Calculated properties

formula & case & method & shortest Re–S interatomic distance [Å] & energy cost of deforming the sheet [eV] \\
\hline
single Re atom on free-standing monolayer 1H-MoS2 doped with O at both S sites of one column & TS for passing through the sheet & r2SCAN+rVV10 & 2.44 & 7.97 \\